* ordered ScP0.25As0.75 (No. 65), +1.5% axial strain in the [010] direction: HSE density of states N(E) averaged over approximately EF ± 0.2 eV 0.079 states/eV per atom, energy difference ΔE with respect to the unstrained lattice 2.588 meV atom⁻¹, uniaxial normal stress (compression negative) 2.711 GPa
* Ga3InN3As (No. 8): LDA density of states N(E) averaged over approximately EF ± 0.2 eV 0.061 states/eV per atom